{"formula": "the reaction BH3* → BH2* + H* on Ru(0001) precovered with 3.1 Me-amd per nm²", "case": "1.59 nm² cell, Me-amd: N,N'-dimethylacetamidinate", "xc": "r²SCAN+rVV10//rev-vdW-DF2", "remark": "the same calculation in rev-vdW-DF2 missed its lab check on clean surfaces' barriers; the clean surface's cell may differ in width", "change in apparent activation energy relative to the clean surface, both measured from the gas phase [eV]": 0.34}
{"formula": "the reaction Mo(CH2CHCH2)4* → Mo(CH2CHCH2)3* + CH2CHCH2* on Mo(110) precovered with 11.4 O per nm²", "case": "1.75 nm² cell", "xc": "optB88-vdW//rev-vdW-DF2", "remark": "the same calculation in rev-vdW-DF2 missed its lab check on clean surfaces' barriers; the layer has a lower arrangement that the search missed; it binds differently on the clean surface", "change in apparent activation energy relative to the clean surface, both measured from the gas phase [eV]": 2.26}